rev-vdW-DF2//r2SCAN+rVV10 gives the reaction Zr(OCH3)* + F* + Si(CH3)3(OCH3)(g) → Zr(OCH3)2* + SiF(CH3)3(g) at a top Zr atom (originally bonded to 6 F; already out on the surface, 6.4 Å from its lattice site) on surface-fluorinated monoclinic ZrO<sub>2</sub>(-111) (F coverage: 18.0 atoms/nm²) (after surface restructuring, in a cell of 1.33 nm²) (remark: not checked against measurements; includes a rearrangement of the surface; the surface has many rebuilt forms, and lower ones may exist; the surface is metastable, as it has a lower form) a reaction energy of the ligand's uptake of -0.53 eV. RPBE//r2SCAN+rVV10 predicts that the reaction LaCl3* + PMe3(g) → LaCl3(PMe3)* at a top La atom (originally bonded to 6 O) on La<sub>2</sub>O<sub>3</sub>(0001) (hexagonal, bare surface) (simulation cell with a 1.20 nm² cross-section parallel to the surface) (remark: not checked against measurements; a state may be metastable) has a reaction energy of the ligand's uptake of 0.16 eV.